{"compound": "ordered Ca2Si0.5Ge0.5", "space_group": "P4/mmm", "system": "(101) surface plane, 4.1 Å thin film", "method": "PBEsol", "calculated band gap [eV]": 0.58}
{"compound": "emplectite (BiCuS2)", "system": "(100) surface plane, 6.2 Å thin film", "method": "PBEsol", "calculated band gap [eV]": 0.71, "measured": "bulk BiCuS2 (Pnma): band gap = 1.65 eV (approximate value)"}
{"compound": "Ni3Ta", "space_group": "Pmmn", "system": "(001) surface plane, 9.1 Å thin film", "method": "PBE", "calculated band gap [eV]": 0.00}
{"compound": "rock-salt SrS", "space_group": "Fm-3m", "method": "LDA", "calculated band gap [eV]": 2.22, "measured": "band gap = 4.1 eV (298 K)"}